- hydroxylated m-HfO₂(1̄11) slab with 2.3 singly coordinated and 2.3 bridge-bonded OH groups per nm² of surface, surface Hf atom (bonded to 6 O, and to O of the adsorbate; 1.6 Å below the adsorbate-free surface's top heavy atom) beside the adsorbed product of the step O-Hf(MeCp)2(OMe)* + H2O → O-Hf(MeCp)2(OH)* + MeOH (earlier: Hf(MeCp)2Me(OMe) binds at O-H and loses Me as CH4), adsorbate coverage of 0.76 per nm²: PBEsol ΔSCF on r2SCAN+rVV10 geometries (remark: its lab check passed, but had no case like this; its calibration, in a metal, may not carry over; the product may have lower forms; less sure for a transition metal in a compound) hafnium 4f7/2 ionisation energy referred to the adsorbate-free surface's vacuum level after calibration against a single measured line 21.10 eV
- α-cristobalite SiO₂(101) with 4.9 Q³ silanols/nm², Hf atom (in C11H13Hf; bonded to 11 C, and to O of the surface) of the adsorbed product of the step O-H* + HfCp2Me2 → O-Hf(C5H5)2Me* + CH4, adsorbate coverage of 0.61 per nm²: PBEsol ΔSCF on r2SCAN+rVV10 geometries (remark: its lab check passed, but had no case like this; its calibration, in a metal, may not carry over; the product may have lower forms; less sure for a transition metal in a compound) hafnium 4f7/2 ionisation energy referred to the adsorbate-free surface's vacuum level after calibration against a single measured line 21.26 eV